Calculated properties

surface reaction CH2CO_ads → CHCO_ads + H_ads on single-crystal Rh(111) / harmonic transition-state theory on r²SCAN+rVV10//rev-vdW-DF2 (remark: the same calculation in rev-vdW-DF2 missed its lab check on barriers; the slab's lower magnetic state isn't used) / 200 °C forward rate constant, log10(k/s⁻¹) 8.9 / 300 °C forward rate constant, log10(k/s⁻¹) 9.7 / 400 °C forward rate constant, log10(k/s⁻¹) 10.3 / log10 k_b (s⁻¹ per site, unit coverages) at 300 °C 6.8 / common logarithm of the reaction probability per molecule striking the surface from the gas at 300 °C 0.0
AP-stacked WSe2/MoSe2 vdW heterobilayer (bottom → top, AbA CbC), sites lettered from the bottom, anions in capitals, strained to a common lattice, in an applied vertical field D/ε0, positive upward, atoms held fixed, steps are vacuum above minus below, without the applied field's own drop / HSE06 on r²SCAN+rVV10 geometries (remark: not checked against measurements) / dipole potential step at E_ext = -2 V/nm -2230.6 mV / dipole potential step at E_ext = 0 V/nm -25.9 mV / dipole potential step at E_ext = 2 V/nm 2178.4 mV
BCl on B-precovered Ru(0001) (23.6 B/nm²), cell cross-section 1.02 nm^2 / rev-vdW-DF2 (remark: the surface itself rearranges; the layer has a lower arrangement that the search missed; the search may have missed a lower arrangement of the layer) / shortest B-B bond length at the adsorbate/surface interface 1.68 Å / d(B–Cl) in the adsorbate 1.77 Å
zinc-blende SiGe (F-43m), P on Ge's site next to a vacancy of Si, an ordered alloy, charge 0, spin 1/2, about Cs symmetry, nucleus: Ge with 3 Si at 2.41 to 2.50 Å, 3.64 Å from the atom with the most spin, mean of 2 alike / PBEsol on HSE06 geometries / spin-up minus spin-down electron count in the atom's Voronoi cell 0.035 electrons
monoclinic gallium(III) oxide, Al atom occupying a Ga lattice site, Ga(tet) site, q = 0 / r2SCAN / on-site spring constant k_min of aluminum in the most compliant direction 22.8 eV/Å² / on-site force constant of Al along the intermediate principal axis 27.0 eV/Å² / maximum principal value of the onsite force-constant tensor Φ_ii of the aluminum atom 29.8 eV/Å²
zinc-blende indium phosphide (F-43m, cubic), Ti atom occupying an In lattice site / HSE06 (remark: less sure for a partly filled d or f shell; this method missed its lab check) / E(0/+1) - E_VBM 0.57 eV / E_CBM - E(0/+1) 0.85 eV [observed: InP (F-43m): defect level below the conduction band = 0.54 eV (for Ti, donor, Ti4+/Ti3+, DLTS), defect level below the conduction band = 0.63 eV (for Ti, donor, substitutional, DLTS)]
aluminum (Al) (Fm-3m, cubic), free-standing 2.99 nm thick (100) film, 15-atomic-layer-thick film / RPBE on rescaled r²SCAN geometries / electronic density of states at the Fermi energy, N(E_F) 0.404 states/(eV atom)
ordered Hf0.5Zr0.5O2 (Pc, monoclinic), W atom occupying a Hf lattice site, net spin moment: 2 μB for charge 0, 3 μB for charge -1 / HSE06 (remark: from an extrapolated curve; such values missed their lab check) / Franck–Condon energy E_FC in final charge state -1, from the ground-state geometry of initial charge state 0 1.27 eV / Huang–Rhys S of the final charge state -1 after a vertical transition at the geometry of charge state 0 49
reaction C2H6* → 2 CH3* on Si-terminated ZrSi2(021) (axes c < a < b) / rev-vdW-DF2 / r‡(C–C), breaking bond 2.20 Å / TS imaginary mode frequency with a frozen slab (absolute value) 767 1/cm / Bader charge on the adsorbate in the transition state (net) -0.21 e / ΔE_ZPE‡ for the forward reaction -0.14 eV
Ca/Hf co-substituted wurtzite GaN with cation-site fractions of 12.5% Ca and 12.5% Hf, cell and ions relaxed to zero stress, one Ga36Ca6Hf6N48 SQS cell, single ferroelectric domain / PBEsol (remark: not checked against measurements) / stiffness tensor element c11 257 GPa / stiffness tensor element c12 125 GPa / stiffness tensor element c13 106 GPa / stiffness tensor element c33 237 GPa / stiffness tensor element c44 69 GPa
aqueous conversion of [BiCl4(H2O)2]⁻ (octahedral, singlet) to [BiCl4(H2O)]⁻ (square pyramidal, singlet), mass-balanced with liquid-phase water / r²SCAN-D4/SMD//B3LYP-D4 with no outer waters (remark: not checked against measurements) / standard Gibbs free energy change at 25 °C -3.1 kJ/mol
a-InGaZnO4 (cooling rate 3 K/ps), O atom (bonded to 2 In and 1 Ga; 3.35 Å from the defect) at interstitial H (charge +1; as a hydroxyl; nearest metals Ga at 2.3 Å, Zn at 2.4 Å, Zn at 2.5 Å, Ga at 2.6 Å and Zn at 3.2 Å) / r2SCAN (remark: such values missed their lab check; a learned potential made the glass) / C_Q (e²qQ/h) of ¹⁷O 5.71 MHz / quadrupolar asymmetry 0.25
interstitial molecular O2 in amorphous In2O3, at a site beside a void where it rests at charge 0 as a triplet O2 molecule, with O bonded to In at 2.62 Å, In at 2.64 Å, and O bonded to no metal, Fermi level at the conduction band minimum, against O2 gas / DD-PBE0 (remark: a learned potential made the glass; not checked against measurements, and a related check on crystals missed; without dispersion; one site in one model) / formation energy at charge 0 1.42 eV / formation energy at charge -1 0.71 eV / formation energy at charge -2 0.45 eV
otherwise H-passivated Si(001)-2×1 surface, reaction GeCl4(g) → GeCl3* + Cl* (dissociative adsorption) at the two atoms of one dimer (bare Si and bare Si), periodic surface cell, 2.36 nm² / transition-state theory on HSE06-D3(BJ)//r²SCAN+rVV10 with a ωB97M-V cluster correction (remark: r2SCAN+rVV10 missed its lab check on barriers) / log10 of the rate in s⁻¹ per unoccupied site for gas-phase reactant at 1 Torr crossing the barrier at 400 °C 2.9 / log10 of the rate in s⁻¹ per unoccupied site for gas-phase reactant at 1 Torr crossing the barrier at 600 °C 2.7 / log10 of the rate in s⁻¹ per unoccupied site for gas-phase reactant at 1 Torr crossing the barrier at 800 °C 2.6 / log10 of the rate in s⁻¹ per unoccupied site for gas-phase reactant at 1 Torr crossing the barrier at 1000 °C 2.5 / log10 of the rate coefficient in s⁻¹ for crossing the barrier out of the adsorbed state at 400 °C 10.2 / log10 of the rate coefficient in s⁻¹ for crossing the barrier out of the adsorbed state at 600 °C 10.6
gaseous Ru(C2Me2)(CO)4, name: (2-butyne)tetracarbonylruthenium / r²SCAN-D4//ωB97X-D3(BJ) (remark: not checked against measurements) / ionization energy without geometry relaxation 8.08 eV / adiabatic ionization energy (AIE) 7.25 eV / adiabatic electron affinity EA_ad (anion fragments into a weakly bound complex) 1.13 eV / negative-ion vertical detachment energy (ion made up of loosely held fragments) 2.60 eV
one palladium atom on free-standing monolayer 1H-TaS2 with one tantalum vacancy, at its landing site / rev-vdW-DF2 (remark: the same calculation in r2SCAN+rVV10 missed its lab check) / atom–sheet distance, measured from the sheet's mid-plane 1.55 Å